DFT results

crystal, symmetry, case, method, remark, dipolar ⁹³Nb hyperfine coupling T (A∥ = A_iso + 2T) [MHz]
baddeleyite (O2Zr), -, "(v_O + Nb_Zr) complex, charge -2, spin 1/2, on the O site with 4 Zr at a mean 2.21 Å, about C1 symmetry, nucleus: Nb with 6 O at 2.07 to 2.36 Å, part of the defect and with the most spin", DD-PBE0 on HSE06 geometries, "transition-metal guests' couplings missed their lab check; the orbital term is left out, and may be large", -65.3
monoclinic HfO2, P21/c, "Nb on Hf's site next to a vacancy of O, charge 0, spin 1/2, on the O site with 4 Hf at a mean 2.20 Å, about C1 symmetry, nucleus: Nb with 6 O at 2.04 to 2.24 Å, part of the defect and with the most spin", PBEsol on HSE06 geometries, "transition-metal guests' couplings missed their lab check; the orbital term is left out, and may be large", -80.2